DFT results

compound	space group	case	method	remark	result
InGaZnO₄ (amorphous)	-	In atom (with a share of the trapped electrons; neighbours O at 2.19 and 2.36 Å; nearest metal Zn at 3.13 Å; 3.46 Å from the defect) at interstitial H (charge -1; as a hydroxyl; nearest metals Zn at 2.4 Å, Ga at 2.7 Å, In at 2.8 Å, In at 2.9 Å and Zn at 3.3 Å)	r2SCAN ΔSCF	not checked against measurements; a learned potential made the glass; metals trap two of the electrons, and in HSE06 such forms are almost never as stable as charge +1; includes a lasting rearrangement of the glass; without the cell's charged background, about 0.2 eV higher per unit of positive charge	core-level In 3d binding-energy shift (relative to its element's mean in the defect-free film) -0.28 eV
amorphous In-Ga-Zn oxide (In:Ga:Zn = 3:1:2)	-	In atom (neighbours O at 2.10, 2.12, 2.17 and 2.33 Å; H at 1.85 Å; nearest metal In at 3.04 Å; 1.85 Å from the defect) at an O vacancy holding one H (charge +1; as H on metal; the missing O was bonded to 1 In and 3 Zn; nearest metals Zn at 2.0 Å, In at 2.1 Å, Zn at 2.4 Å, Zn at 2.5 Å and Zn at 3.4 Å)	HSE06 ΔSCF on r2SCAN geometries	not checked against measurements; a learned potential made the glass; without the cell's charged background, about 0.2 eV higher per unit of positive charge	core-level In 3d binding-energy shift (relative to its element's mean in the defect-free film) 0.20 eV
amorphous In-Ga-Zn oxide (In:Ga:Zn = 2:1:1)	-	In atom (with a share of the trapped electrons; neighbours O at 2.11, 2.22, 2.23 and 2.42 Å; nearest metal Zn at 2.56 Å; 2.94 Å from the defect) at an O vacancy holding one H (charge -1; as H on metal; the missing O was bonded to 2 In and 2 Zn; nearest metals Zn at 1.5 Å, Zn at 2.1 Å, In at 2.5 Å, In at 2.5 Å and In at 2.9 Å)	HSE06 ΔSCF on r2SCAN geometries	not checked against measurements; a learned potential made the glass; it may ionize in a larger cell; metals trap two of the electrons, and in HSE06 such forms are almost never as stable as charge +1; includes a lasting rearrangement of the glass; without the cell's charged background, about 0.2 eV higher per unit of positive charge	core-level In 3d binding-energy shift (relative to its element's mean in the defect-free film) -0.37 eV
In₂O₃ (amorphous)	-	In atom (with a share of the trapped electrons; neighbours O at 2.07, 2.13, 2.14 and 2.40 Å; nearest metal In at 2.85 Å; 2.9 Å from the defect) at interstitial H (charge -1; as a hydroxyl; nearest metals In at 2.7 Å, In at 2.8 Å, In at 2.9 Å, In at 3.0 Å and In at 3.1 Å)	r2SCAN ΔSCF	not checked against measurements; a learned potential made the glass; it may ionize in a larger cell; metals trap two of the electrons, and in HSE06 such forms are almost never as stable as charge +1; without the cell's charged background, about 0.2 eV higher per unit of positive charge	core-level In 3d binding-energy shift (relative to its element's mean in the defect-free film) -0.27 eV
amorphous In-Ga-Zn oxide (In:Ga:Zn = 1:1:2)	-	In atom (with a share of the trapped electrons; neighbours O at 2.10, 2.10, 2.19 and 2.21 Å; nearest metal In at 2.78 Å; 2.6 Å from the defect) at an O vacancy holding one H (charge -1; as H on metal; the missing O was bonded to 3 In and 1 Zn; nearest metals Zn at 1.9 Å, In at 2.2 Å, In at 2.6 Å, In at 3.1 Å and Zn at 3.7 Å)	HSE06 ΔSCF on r2SCAN geometries	not checked against measurements; a learned potential made the glass; metals trap two of the electrons, and in HSE06 such forms are almost never as stable as charge +1; includes a lasting rearrangement of the glass; without the cell's charged background, about 0.2 eV higher per unit of positive charge	core-level In 3d binding-energy shift (relative to its element's mean in the defect-free film) 0.02 eV
amorphous In-Ga-Zn-O (In:Ga:Zn = 10:1:1)	-	In atom (neighbours O at 2.10, 2.16, 2.17 and 2.36 Å; H at 1.85 Å; nearest metal Zn at 2.96 Å; 1.85 Å from the defect) at an O vacancy holding one H (charge -1; as H on metal; the missing O was bonded to 3 In and 1 Zn; nearest metals In at 1.7 Å, In at 2.0 Å, In at 2.3 Å, In at 3.5 Å and In at 3.9 Å)	HSE06 ΔSCF on r2SCAN geometries	not checked against measurements; a learned potential made the glass; it may ionize in a larger cell; metals trap two of the electrons, and in HSE06 such forms are almost never as stable as charge +1; without the cell's charged background, about 0.2 eV higher per unit of positive charge	core-level In 3d binding-energy shift (relative to its element's mean in the defect-free film) 0.19 eV
a-In-Zn-O (cation ratio In:Zn = 1:2)	-	In atom (neighbours O at 2.09, 2.11, 2.12, 2.18 and 2.24 Å; nearest metal Zn at 2.83 Å), quenched sample no. 1, free of defects	HSE06 ΔSCF on r2SCAN geometries	not checked against measurements; a learned potential made the glass	core-level In 3d binding-energy shift (relative to its element's mean in the defect-free film) -0.22 eV
amorphous In-Ga-Zn oxide (In:Ga:Zn = 2:1:3)	-	In atom (neighbours O at 2.14, 2.19, 2.21 and 2.27 Å; H at 1.84 Å; nearest metal Ga at 3.13 Å; 1.84 Å from the defect) at an O vacancy holding one H (charge +1; as H on metal; the missing O was bonded to 2 In, 1 Ga and 1 Zn; nearest metals In at 2.1 Å, In at 2.3 Å, Ga at 2.3 Å, Zn at 3.0 Å and Zn at 3.4 Å)	LAK ΔSCF on r2SCAN geometries	not checked against measurements; a learned potential made the glass; without the cell's charged background, about 0.2 eV higher per unit of positive charge	core-level In 3d binding-energy shift (relative to its element's mean in the defect-free film) 0.24 eV
a-In-Zn-O (cation ratio In:Zn = 1:1)	-	In atom (with a share of the trapped electrons; neighbours O at 2.14, 2.17, 2.28, 2.28 and 2.43 Å; nearest metal Zn at 2.78 Å; 1.8 Å from the defect) at an O vacancy (charge 0; the missing O was bonded to 2 In and 1 Zn; nearest metals In at 1.7 Å, Zn at 1.7 Å, In at 1.8 Å, Zn at 3.4 Å and Zn at 3.5 Å)	r2SCAN ΔSCF	not checked against measurements; a learned potential made the glass	core-level In 3d binding-energy shift (relative to its element's mean in the defect-free film) -0.01 eV
amorphous In-Ga-Zn oxide (In:Ga:Zn = 5:1:6)	-	In atom (with a share of the trapped electrons; neighbours O at 2.18, 2.22, 2.24 and 2.34 Å; nearest metal Zn at 2.73 Å; 2.71 Å from the defect) at interstitial H (charge -1; as a hydroxyl; nearest metals Zn at 2.3 Å, Zn at 2.4 Å, In at 2.7 Å, In at 2.7 Å and In at 3.1 Å)	LAK ΔSCF on r2SCAN geometries	not checked against measurements; a learned potential made the glass; metals trap two of the electrons, and in HSE06 such forms are almost never as stable as charge +1; includes a lasting rearrangement of the glass; without the cell's charged background, about 0.2 eV higher per unit of positive charge	core-level In 3d binding-energy shift (relative to its element's mean in the defect-free film) -0.13 eV
CuAu-I ordered In₀.₅Ga₀.₅As	No. 115	S at the As position, In and Ga in alternate (001) planes (the real alloy is mostly random), charge +1, atom: In with 3 As at 2.61 to 2.62 Å and 1 S at 2.66 Å, 2.7 Å from the defect	r2SCAN ΔSCF	such values missed their lab check, which had only other elements; one k-point can split like atoms by about 0.3 eV	core-level In 3d binding-energy shift (relative to the perfect crystal) 0.56 eV; initial-state part of the In 3d shift (relative to the perfect crystal) 0.50 eV; final-state (screening) part of the In 3d shift (relative to the perfect crystal) 0.06 eV
amorphous In-Ga-Zn oxide (In:Ga:Zn = 4:1:1)	-	In atom (with a share of the trapped electrons; neighbours O at 2.10, 2.22, 2.28 and 2.31 Å; nearest metal Ga at 2.90 Å; 1.8 Å from the defect) at an O vacancy (charge 0; the missing O was bonded to 3 In and 1 Ga; nearest metals Ga at 1.5 Å, In at 1.8 Å, In at 2.3 Å, In at 2.8 Å and In at 3.8 Å)	r2SCAN ΔSCF	not checked against measurements; a learned potential made the glass	core-level In 3d binding-energy shift (relative to its element's mean in the defect-free film) -0.05 eV
amorphous In-Ga-Zn-O (In:Ga:Zn = 4:2:3)	-	In atom (with a share of the trapped electrons; neighbours O at 2.07, 2.09, 2.13 and 2.61 Å; nearest metal In at 2.75 Å; 3.02 Å from the defect) at interstitial H (charge -1; as a hydroxyl; nearest metals In at 2.6 Å, In at 2.7 Å, In at 3.0 Å, Zn at 3.0 Å and In at 3.2 Å)	HSE06 ΔSCF on r2SCAN geometries	not checked against measurements; a learned potential made the glass; metals trap two of the electrons, and in HSE06 such forms are almost never as stable as charge +1; without the cell's charged background, about 0.2 eV higher per unit of positive charge	core-level In 3d binding-energy shift (relative to its element's mean in the defect-free film) -0.58 eV